Calculated properties

With DD-PBE0, we obtain for an interstitial N₂ molecule in a-InGaO with In:Ga = 2:1 (at a site beside a void where it rests at charge 0 as an N2 molecule, with N bonded to no metal, and N bonded to no metal, Fermi level at the conduction band minimum, against N2 gas) (remark: a learned potential made the glass; not checked against measurements; without dispersion; one site in one model) a formation energy (charge 0) of 1.93 eV.
Calculations on a water interstitial (H2O or 2 OH) in amorphous In-Ga-Zn oxide of atomic ratio In:Ga:Zn = 10:1:1 (at a site beside a void where it rests at charge 0 as two hydroxyls, with O bonded to In at 2.12 Å, In at 2.29 Å, In at 2.30 Å, and O bonded to In at 2.09 Å, In at 2.14 Å, Fermi level at the conduction band minimum, against water vapour) with DFT-HSE06 (remark: a learned potential made the glass; not checked against measurements, and a related check on crystals missed; without dispersion; one site in one model) yield a formation energy (charge 0) of -0.98 eV.
Calculations on H(ads) on Ir(111) predosed with P to 5.0 atoms per nm² (1.61 nm² cell) with RPBE//rev-vdW-DF2 (remark: the same calculation in rev-vdW-DF2 missed its lab check on clean surfaces) yield a formation energy (against H2(g)) of -0.23 eV.
Calculations on cyclo[CH(SiH2)CHCHCHCH] adsorbed on Si-terminated hexagonal MoSi2(10-11) with r²SCAN+rVV10//rev-vdW-DF2 (remark: the same calculation in rev-vdW-DF2 missed its lab check) yield a formation energy (against SiH4(g), CH4(g) and H2(g)) of 4.81 eV.
Calculations on near-interfacial oxygen vacancy in the Si₂N₂O/Si(001) system (2.3 Å into the amorphous Si2N2O from interface 2, at a site bonded to 2 Si, Fermi level at the VBM of Si, against O2 molecules) with HISS (remark: one site in one model; includes a wider rearrangement of the stack; not checked against measurements) yield a formation energy (charge +2) of 6.46 eV and a formation energy (charge +1) of 6.54 eV.
With optB88-vdW//rev-vdW-DF2, we obtain for Ni(CH3N(CH3)CH2C(CH3)O)(dmap) adsorbed on Si-terminated NiSi2(111) (dmap: 1-dimethylamino-2-propoxide) (remark: the same calculation in rev-vdW-DF2 missed its lab check) a formation energy (against Ni(s), CH4(g), H2O(g), NH3(g) and H2(g)) of 6.62 eV.
Calculations on CCCC/Al₃Ti(110) (Al-terminated) with r²SCAN+rVV10//rev-vdW-DF2 (remark: the same calculation in rev-vdW-DF2 missed its lab check) yield a formation energy (against CH4(g) and H2(g)) of 7.85 eV.
With HSE06 (relaxed in HSE06), we obtain for fluorine substituting for oxygen in amorphous indium gallium zinc oxide (In:Ga:Zn = 3:1:1) (at an O site originally bonded to In at 2.03 Å, In at 2.06 Å, In at 2.09 Å, Fermi level at the conduction band minimum, against ½F2 and ½O2) (remark: a learned potential made the glass; not checked against measurements; one site in one model; includes a lasting rearrangement of the glass) a formation energy (charge -1) of 0.90 eV.
With RPBE//rev-vdW-DF2, we obtain for W(C₂H₅)F_ads on tungsten (110) (remark: the same calculation in rev-vdW-DF2 missed its lab check) a formation energy (against W(s), CH4(g), HF(g) and H2(g)) of 0.76 eV.
With DD-PBE0, we obtain for amorphous InGaZnO₄ containing an O_i defect (at a site where it rests at charge 0 as a peroxide ion, with O bonded to Ga at 2.04 Å, Zn at 2.16 Å, In at 2.27 Å, and O bonded to Ga at 2.06 Å, Ga at 2.15 Å, In at 2.42 Å, Fermi level at the conduction band minimum, against ½O2) (remark: a learned potential made the glass; not checked against measurements, and a related check on crystals missed; one site in one model) a formation energy (charge 0) of 0.81 eV and a formation energy (charge -2) of -1.64 eV.
Calculations on cyclo[CCCH₂CH₂CHCHCH₂CH]* on Ru(0001) with RPBE//rev-vdW-DF2 (remark: the same calculation in rev-vdW-DF2 missed its lab check) yield a formation energy (against CH4(g) and H2(g)) of 9.57 eV.
Calculations on MoH₂_ads on molybdenum (321) with RPBE//rev-vdW-DF2 (remark: the same calculation in rev-vdW-DF2 missed its lab check) yield a formation energy (against Mo(s) and H2(g)) of -0.60 eV.
With RPBE//rev-vdW-DF2, we obtain for SiH₂(ads) on (Co,Si)-terminated CoSi(100) (Si precoverage = 12.8 atoms/nm²) (1.17 nm² cell) (remark: the same calculation in rev-vdW-DF2 missed its lab check on clean surfaces) a formation energy (against SiH4(g) and H2(g)) of -0.05 eV and a change in adsorption energy from the clean surface (positive if weaker) of 0.43 eV.
With RPBE//rev-vdW-DF2, we obtain for Co(EtCp) adsorbed on Si-terminated CoSi2(111) precovered with 16.1 Si per nm² (1.49 nm² cell) (remark: the same calculation in rev-vdW-DF2 missed its lab check on clean surfaces) a formation energy (against Co(s), CH4(g) and H2(g)) of 7.30 eV.
Calculations on oxygen vacancy in amorphous indium–zinc oxide (In:Zn atomic ratio 1:5) (mean over sites, Fermi level at the conduction band minimum, against ½O2) with HISS (remark: a learned potential made the glass; not checked against measurements) yield a formation energy (charge +2) of 3.71 eV.
Calculations on cyclo[CH2CHCHCHCHCH] adsorbed on Rh(111) precovered with 7.9 CO per nm² (1.01 nm² cell) with rev-vdW-DF2 (remark: this method missed its lab check on clean surfaces) yield a formation energy (against CH4(g) and H2(g)) of 4.83 eV and a change in adsorption energy from the clean surface (positive if weaker) of 0.78 eV.
Calculations on atomic N adsorbed on N/Ti-terminated TiN(100) with optB88-vdW//rev-vdW-DF2 (remark: the same calculation in rev-vdW-DF2 missed its lab check) yield a formation energy (against NH3(g) and H2(g)) of 1.80 eV.
With HISS, we obtain for O at an interstitial site in amorphous In-Ga-Zn oxide (In:Ga:Zn = 1:1:4 at. ratio) (at a site where it rests at charge 0 as a peroxide ion, with O bonded to Zn at 1.94 Å, Zn at 1.94 Å, In at 2.54 Å, and O bonded to In at 2.12 Å, Zn at 2.21 Å, Fermi level at the conduction band minimum, against ½O2) (remark: a learned potential made the glass; not checked against measurements, and a related check on crystals missed; one site in one model) a formation energy (charge 0) of 0.84 eV and a formation energy (charge -2) of -1.92 eV.
Calculations on cyclo[CCHCHCHCH]* on Cu(111) with RPBE//rev-vdW-DF2 (remark: the same calculation in rev-vdW-DF2 missed its lab check) yield a formation energy (against CH4(g) and H2(g)) of 8.24 eV.
With RPBE//rev-vdW-DF2, we obtain for BC adsorbed on the Al/Co-terminated CoAl(110) surface (remark: the same calculation in rev-vdW-DF2 missed its lab check) a formation energy (against BH3(g), CH4(g) and H2(g)) of 1.79 eV.
With DFT-r2SCAN, we obtain for F at an interstitial site in amorphous In-Ga-Zn oxide (In:Ga:Zn = 4:2:3 at. ratio) (at a site where it rests at charge -1 as a fluoride ion, with F bonded to In at 2.25 Å, In at 2.31 Å, In at 2.46 Å, Fermi level at the conduction band minimum, against ½F2) (remark: a learned potential made the glass; not checked against measurements; one site in one model) a formation energy (charge -1) of -3.22 eV.
With HISS, we obtain for F interstitial in an amorphous In-Zn mixed oxide (In:Zn = 2:1 by moles of metal) (at a site where it rests at charge -1 as a fluoride ion, with F bonded to In at 2.17 Å, In at 2.24 Å, Fermi level at the conduction band minimum, against ½F2) (remark: a learned potential made the glass; not checked against measurements; one site in one model) a formation energy (charge -1) of -3.06 eV.
With RPBE//rev-vdW-DF2, we obtain for IrCp(CO) adsorbed on Al/Ir-terminated IrAl(110) (remark: the same calculation in rev-vdW-DF2 missed its lab check) a formation energy (against Ir(s), CH4(g), H2O(g) and H2(g)) of 7.88 eV.
With HISS, we obtain for the F dopant at the O site of amorphous In-Zn-O with cation ratio In:Zn = 1:1 (at an O site originally bonded to Zn at 1.96 Å, In at 2.02 Å, In at 2.14 Å, Fermi level at the conduction band minimum, against ½F2 and ½O2) (remark: a learned potential made the glass; not checked against measurements; one site in one model) a formation energy (charge +1) of -1.16 eV and a formation energy (charge -1) of 0.30 eV.
With r²SCAN+rVV10//rev-vdW-DF2, we obtain for CH₃CCH₂ adsorbed at the Al-terminated γ-TiAl(110) surface (remark: the same calculation in rev-vdW-DF2 missed its lab check; the slab's lower magnetic state isn't used) a formation energy (against CH4(g) and H2(g)) of 2.86 eV.
Calculations on O at an interstitial site in amorphous In-Ga-Zn oxide (In:Ga:Zn = 5:1:6 at. ratio) (at a site where it rests at charge 0 as a peroxide ion, with O bonded to Zn at 2.05 Å, Zn at 2.16 Å, In at 2.22 Å, and O bonded to Zn at 1.94 Å, Zn at 2.24 Å, In at 2.32 Å, Zn at 2.46 Å, Fermi level at the conduction band minimum, against ½O2) with DFT-r2SCAN (remark: a learned potential made the glass; not checked against measurements, and a related check on crystals missed; a single hole may be bound too weakly; one site in one model) yield a formation energy (charge -1) of 0.57 eV.
Calculations on near-interfacial nitrogen vacancy in the Si₃N₄/Si(001) system (2.1 Å into the amorphous Si3N4 from interface 1, at a site bonded to 3 Si, Fermi level at the VBM of Si, against N2 molecules) with DFT-HSE06 (remark: one site in one model; not checked against measurements) yield a formation energy (charge +1) of 3.20 eV, a formation energy (charge 0) of 3.79 eV and a formation energy (charge -1) of 5.14 eV.
Calculations on missing O atom near the interface of amorphous HfO₂ with amorphous InGa₃Zn₂O₈ (1.7 Å into the amorphous InGa3Zn2O8 from interface 2, at a site bonded to 2 Ga + 1 In + 1 Zn, Fermi level at the VBM of amorphous InGa3Zn2O8, against O2 molecules) with DFT-HSE06 (remark: one site in one model; includes a wider rearrangement of the stack; not checked against measurements) yield a formation energy (charge 0) of 3.66 eV.
Calculations on SiI₃* on Si-terminated t-WSi₂(112) with r²SCAN+rVV10//rev-vdW-DF2 (remark: the same calculation in rev-vdW-DF2 missed its lab check) yield a formation energy (against HI(g), SiH4(g) and H2(g)) of -3.76 eV.
Calculations on TaCp(CO)3 adsorbed on Si-terminated TaSi2(10-12) with r²SCAN+rVV10//rev-vdW-DF2 (remark: the same calculation in rev-vdW-DF2 missed its lab check; the surface itself rearranges) yield a formation energy (against Ta(s), CH4(g), H2O(g) and H2(g)) of 10.10 eV.
With DFT-r2SCAN, we obtain for the +2 charge state of a peroxide created by self-trapping of holes in a-Ga-Zn-O (Ga-to-Zn ratio of 1 to 1) (on atoms within a few Å of an O site at the top of the valence band, originally bonded to Ga at 1.81 Å, Zn at 1.88 Å, Zn at 1.96 Å, Fermi level at the conduction band minimum, against the perfect film) (remark: a learned potential made the glass; not checked against measurements, and a related check on crystals missed; one site in one model; includes a lasting rearrangement of the glass; the holes would rather be in the valence band) a formation energy (charge +2) of 4.16 eV.
With DFT-HSE06, we obtain for missing O atom near the interface of amorphous SiO₂ with amorphous InGaZnO₄ (0.3 Å into the amorphous SiO2 from interface 1, at a site bonded to 1 In + 1 Si + 1 Zn, Fermi level at the VBM of amorphous InGaZnO4, against O2 molecules) (remark: one site in one model; a nearby site is lower; a lower state of another sort isn't counted; not converged with the cell's size; not checked against measurements) a formation energy (charge +2) of -0.49 eV.